Calculated properties

crystal & system & functional & remark & Zn 2p3/2 binding energy (referenced to the vacuum level of the adsorbate-free surface, calibrated to one measured line) [eV] \\
\hline
hydroxylated wurtzite ZnO(0001), with 5.6 bridging OH per nm² & surface Zn atom (bonded to 4 O, and to N of the adsorbate; 1.1 Å below the adsorbate-free surface's top heavy atom) beside the adsorbed product of the step O-H* + Sn(iPr)(NMe2)3 → O-Sn(iPr)(NMe2)2* + HNMe2, coverage 0.92 per nm² & PBEsol ΔSCF on r2SCAN+rVV10 geometries & its lab check passed, but had no case like this; the slab has an unscreened polarization field; the slab's own field lowers the top's lines by roughly 0.2 eV against the substrate's; its calibration, in a metal, may not carry over; the product may have lower forms & 1023.92 \\